First-principles data

bare W(110) surface, reaction [C6H5S]* + HfCl4 → Cl* + [C6H5S]HfCl3* at a full inhibitor layer of benzenethiol (bound by PhSH → C6H5S* + ½ H2; 2.0 per nm²), less one molecule per cell,, simulation cell cross-section 1.48 nm²; r2SCAN+rVV10 (remark: not checked against measurements; a higher saddle may lie on the way); ΔETS (vs. separated reactants): -2.31 eV; activation barrier from the adsorbed state: 0.89 eV
bare Ru(0001) surface, reaction [C6H12BO2]* + Ru(EtCp)2 → EtCp* + [C6H12BO2]Ru(EtCp)* (Ru(EtCp)2 = bis(ethylcyclopentadienyl)ruthenium) at a full inhibitor layer of pinacolborane (bound by HBpin → BC6H12O2* + ½ H2; 2.5 per nm²), simulation cell cross-section 1.57 nm²; optB88-vdW//r2SCAN+rVV10 (remark: not checked against measurements; from a constrained structure, not a true saddle); ΔETS (vs. separated reactants): 5.82 eV; activation barrier from the adsorbed state: 6.63 eV
a-HfO₂ (6.7 OH/nm²), reaction [C6H5N]H* + Y(MeCp)3 → [C6H5N]Y(MeCp)2* + MeCpH (Y(MeCp)3 = tris(methylcyclopentadienyl)yttrium) at a full inhibitor layer of aniline (bound by aniline + OH* → C6H6N* + H2O; 4.2 per nm²), simulation cell cross-section 1.19 nm²; HSE06-D3(BJ)//r2SCAN+rVV10 (remark: not checked against measurements; from a constrained structure, not a true saddle; one patch of a glass that a learned potential made); ΔETS (vs. separated reactants): 3.11 eV; activation barrier from the adsorbed state: 4.02 eV
bare Cu(111) surface, reaction [C4H9S]* + AlH3(NMe3) → H* + [C4H9S]AlH2(NMe3) (AlH3(NMe3) = trihydrido(trimethylamine)aluminium) at a full inhibitor layer of butanethiol (bound by BuSH → C4H9S* + ½ H2; 6.1 per nm²), less one molecule per cell,, simulation cell cross-section 1.48 nm²; r2SCAN+rVV10 (remark: not checked against measurements; the top may be a constrained point on the way into the layer); ΔETS (vs. separated reactants): -0.13 eV
clean TiN (100) facet, reaction [C6H6N]* + ZrCl4 → Cl* + [C6H6N]ZrCl3 at a full inhibitor layer of aniline (bound by aniline → C6H6N* + ½ H2; 4.5 per nm²), simulation cell cross-section 1.78 nm²; optB88-vdW//r2SCAN+rVV10 (remark: not checked against measurements; from a constrained structure, not a true saddle; the constraint may raise the top); ΔETS (vs. separated reactants): 1.14 eV; activation barrier from the adsorbed state: 1.61 eV
a-Al₂O₃ (7.2 OH/nm²), reaction O-H* + MoCl5 → O-MoCl4* + HCl at a full inhibitor layer of FC6H4NH2 (bound by FC6H4NH2 + OH* → C6H5NF* + H2O; 3.6 per nm²), simulation cell cross-section 1.11 nm²; HSE06-D3(BJ)//r2SCAN+rVV10 (remark: not checked against measurements; from a constrained structure, not a true saddle; one patch of a glass that a learned potential made; the slab has a lower form); ΔETS (vs. separated reactants): 0.77 eV; transition-state energy difference between the inhibited and uninhibited surfaces (inhibited − uninhibited, each at its best site): 2.21 eV
a-SiO₂ (4.1 OH/nm²), reaction Si(OH)(OtBu)3 → C12H27O4Si* + H* (by O-H scission; Si(OH)(OtBu)3 = tris(tert-butoxy)(hydroxy)silane) at a full inhibitor layer of (dimethylamino)trimethylsilane (bound by SiMe3(NMe2) + H* → SiC3H9* + C2H7N; 2.8 per nm²), less one molecule per cell,, simulation cell cross-section 1.45 nm²; r2SCAN+rVV10 (remark: not checked against measurements; one patch of a glass that a learned potential made; the slab has a lower form); ΔETS (vs. separated reactants): 0.76 eV; activation barrier from the adsorbed state: 1.69 eV; transition-state energy difference between the inhibited and uninhibited surfaces (inhibited − uninhibited, each at its best site): 1.02 eV; ΔE_rxn (separated reactants → adsorbed products): -1.00 eV
bare cubic TaN(100), distorted, reaction Mo(C6H6)2 → Mo(C6H6)* + C6H6*, simulation cell cross-section 1.54 nm²; RPBE//r2SCAN+rVV10 (remark: r2SCAN+rVV10 missed its lab check on barriers; a structure isn't fully relaxed; from a constrained structure, not a true saddle; its electronic state is in doubt; the ideal slab's distortion is peculiar to this cell); ΔETS (vs. separated reactants): 0.90 eV
bare Mo(110) surface, reaction MoF6 → MoF4* + F* + F* at a full inhibitor layer of 3-hexyne (bound by hexyne → C6H9* + ½ H2; 3.3 per nm²), simulation cell cross-section 1.54 nm²; optB88-vdW//r2SCAN+rVV10 (remark: not checked against measurements; the inhibitors move aside, over an unknown barrier; the top is only an upper limit; the top may be a constrained point on the way into the layer); ΔETS (vs. separated reactants): -0.17 eV
OH-terminated a-MoO₃ (4.1 OH/nm²) as a model for molybdenum native oxide, reaction [C2H3O2]* + MoCl5 → Cl* + [C2H3O2]MoCl4* at a full inhibitor layer of acetic acid (bound by AcOH + OH* → C2H3O2* + H2O; 4.1 per nm²), simulation cell cross-section 1.46 nm²; HSE06-D3(BJ)//r2SCAN+rVV10 (remark: not checked against measurements; a structure isn't fully relaxed; from a constrained structure, not a true saddle; one patch of a glass that a learned potential made; the reference layer relaxed to a lower form); ΔETS (vs. separated reactants): 0.01 eV; activation barrier from the adsorbed state: 0.95 eV